Computed values

formula & symmetry & method & enthalpy of formation [eV per atom] & experiment \\
\hline
LiAuTe & F$\bar{4}$3m, #216 & r²SCAN+rVV10 & -0.48 & - \\
ThZr$_2$GeO$_8$ & I$\bar{4}$2m, #121 & r²SCAN & -3.34 & - \\
TbNi2In & No. 225 & r²SCAN & -0.37 & - \\
T2-Ta$_5$SiB$_2$ & - & r²SCAN & -0.74 & - \\
Al$_4$Ge$_7$Si$_2$As$_3$ & P$\bar{4}$m2, #115 & PBEsol & -0.13 & - \\
KNa$_2$Li(SO$_4$)$_2$ & P$\bar{3}$, #147 & r²SCAN & -2.00 & - \\
Na2ReP2 & Ibam & r²SCAN+rVV10 & -0.43 & - \\
KLiMgS$_2$ & I$\bar{4}$m2, #119 & r²SCAN+rVV10 & -1.56 & - \\
Pb$_3$Br$_2$Cl$_4$ & P2$_1$2$_1$2$_1$, #19 & r²SCAN+rVV10 & -1.34 & - \\
Nb$_3$Co$_3$Sb$_4$ & I$\bar{4}$3d, #220 & r²SCAN & -0.11 & - \\
Sc$_2$Zr$_3$Bi$_3$ & P6$_3$/mcm, #193 & PBE & -0.39 & - \\
SmAuSb$_2$ & P4/nmm, #129 & r²SCAN+rVV10 & -0.79 & - \\
Na2CuTaO4 & P2/c & r²SCAN & -2.19 & - \\
Na2Pd4CdIn & P4/mmm & r²SCAN & -0.34 & - \\
Ag$_3$Tl$_7$ & P6$_3$mc, #186 & r²SCAN & 0.09 & - \\
Mo$_2$Ir$_2$C & R$\bar{3}$m, #166 & r²SCAN & -0.12 & - \\
LaPdO2 & No. 123 & r²SCAN & -2.16 & - \\
Th$_3$Pt$_2$AuAl$_3$ & P$\bar{6}$2m, #189 & r²SCAN & -0.97 & - \\
RaBaPt$_2$ & Amm2, #38 & r²SCAN & -0.78 & - \\
SnP$_2$S$_6$ & R3, #146 & r²SCAN+rVV10 & -0.37 & - \\
LiTbMo$_2$O$_8$ & C2, #5 & r²SCAN & -2.62 & - \\
Tl4Ta2Se11 & P-1 & r²SCAN+rVV10 & -0.56 & - \\
NaBiTeS & R3m, #160 & r²SCAN & -0.75 & - \\
InF$_3$ & R$\bar{3}$c, #167 & r²SCAN+rVV10 & -2.83 & formation enthalpy = -1189 kJ/mol, or -3.081 eV/atom \\
V$_3$RhH & Amm2, #38 & r²SCAN+rVV10 & -0.25 & - \\
ScTeCl & C2/m, #12 & r²SCAN+rVV10 & -1.86 & - \\
ScO(OH) & Cmc2$_1$, #36 & r²SCAN & -2.81 & ScO(OH) (orthorhombic): formation enthalpy = -1093.3 kJ/mol (298 K) \\
ScCuAsCl & P-3m1 & r²SCAN & -1.31 & - \\
BeIBr & Pmc21 & rev-vdW-DF2 & -0.74 & - \\
CsVO$_3$ & Pbcm, #57 & r²SCAN+rVV10 & -2.59 & - \\
Pb$_2$ScSbO$_6$ & P312, #149 & HSE06 & -1.89 & - \\
Cs$_3$Tl$_4$Ca$_2$Cl$_{11}$ & Imm2, #44 & r²SCAN & -1.96 & - \\